DFT results

C₈H₁₀N₂O₃ in Cc by r2SCAN+rVV10 => distance to the next valence band 0.00 eV
Tl(H₂S)(SH) in P1̄ by r2SCAN+rVV10 => distance to the next valence band 0.54 eV
CsKZrSe₃ in C2/c by r2SCAN+rVV10 => distance to the next valence band 0.08 eV
La₄O₃N₂ in C2/m by r²SCAN => distance to the next valence band 0.06 eV